Simulation summary

Nb6MnAl [Pm-3] by r2SCAN → nearest neighbours (Nb–Nb) 2.54 Å, nearest neighbours (Nb–Mn) 2.88 Å, nearest neighbours (Nb–Al) 2.90 Å
BaNi₄O₈ [No. 166] by r2SCAN+U → elastic constant (C11) 242 GPa, elastic constant (C12) 67.6 GPa, elastic constant (C13) 37.1 GPa, elastic constant (C33) 147 GPa, elastic constant (C44) 18.5 GPa, elastic constant (C14) -5.1 GPa
Y₆SbTe₃S₂ [No. 12] by r2SCAN+rVV10 → field gradient Vzz (Sb) -0.64 ×10²¹ V/m², field gradient's asymmetry (Sb) 0.41, quadrupole coupling size (Sb) 8.38 MHz, highest NQR line (Sb) 2.44 MHz, field gradient Vzz (S) 0.15 ×10²¹ V/m², field gradient's asymmetry (S) 0.54
HfRhGa [No. 189] by r2SCAN → mean Bader charge (Hf) 1.66 e, mean Bader charge (Rh) -1.52 e, mean Bader charge (Ga) -0.14 e
BaCoCm₂S₅ [No. 140] by r2SCAN → mean Bader charge (Ba) 1.53 e, mean Bader charge (Co) 0.88 e, mean Bader charge (Cm) 1.84 e, mean Bader charge (S) -1.22 e
La₆O₅N [No. 12] by r2SCAN → elastic constant (C11) 217 GPa, elastic constant (C12) 84.5 GPa, elastic constant (C13) 96.7 GPa, elastic constant (C22) 218 GPa, elastic constant (C23) 97.3 GPa, elastic constant (C33) 204 GPa
Ca₂CoRu₃Si₄ [No. 115] by r2SCAN → interband ε2 (3 eV) 11, interband ε2 (5 eV) 6.7
TlSr₂PuBr₈ [No. 10] by r2SCAN+rVV10 → net moment 0.42 μB/atom
La5Ge3S [P63/mcm] by r2SCAN → energy of formation -1.24 eV/atom
MgPt₇Si₂ [No. 139] by r2SCAN → mean Bader basin volume (Mg) 5.1 Å³, mean Bader basin volume (Pt) 19.2 Å³, mean Bader basin volume (Si) 7.2 Å³
TiTaCo₂ [No. 123] by r2SCAN → elastic constant (C11) 297 GPa, elastic constant (C12) 123 GPa, elastic constant (C13) 141 GPa, elastic constant (C33) 292 GPa, elastic constant (C44) 89.0 GPa, elastic constant (C66) 83.7 GPa
LiRuCl₆ [No. 12] by r2SCAN+rVV10 → volume 22.5 Å³/atom
C22H17As [P21] by r2SCAN → r2SCAN gap without the coupling 2.02 eV
Na₂Mn₂VTe₆ [No. 12] by r2SCAN+rVV10 → calculated band gap with spin-orbit coupling 0.00 eV
La₂ScAlO [No. 123] by r2SCAN → colour CIELAB (L*) 78, colour CIELAB (a*) -1, colour CIELAB (b*) -2, colour CIELAB (C*) 2
BaGd₂Te₄ [No. 62] by r2SCAN+rVV10 → gap slope with pressure -71.2 meV/GPa, calculated gap slope with log volume 3.02 eV, calculated least direct gap slope with log volume 3.02 eV, log moment slope with log volume 0.01, hydrostatic bulk modulus 42.4 GPa